{"formula": "Si(110) slab with H atoms on the remaining surface sites", "case": "band of the antisymmetric C-H stretch of CH3 bonded to Si (2 modes per cell) at the reacting site before the step SiH2CH3* → SiH* + CH4(g) (at two bonded surface atoms (Si-SiH2CH3 and Si-H)), 1.3 nm² supercell", "xc": "r2SCAN+rVV10", "ω_harm (intensity-weighted mean) [cm^-1]": 3114, "anharmonic frequency (Morse estimate) [cm^-1]": 2986, "harmonic freq. (deuterated, H → D) [cm^-1]": 2304}
{"formula": "β-Si3N4(0001) with NH2 and NH coverages of 6.0 and 6.0 nm⁻²", "case": "band of the scissor of NH2 bonded to Si (3 modes per cell) at the reacting site before the step N-H* + HfCp(NMe2)3 → N-Hf(C5H5)(NMe2)2* + HNMe2, 1.5 nm² supercell", "xc": "rev-vdW-DF2", "remark": "such values missed their lab check in r2SCAN+rVV10", "ω_harm (intensity-weighted mean) [cm^-1]": 1480}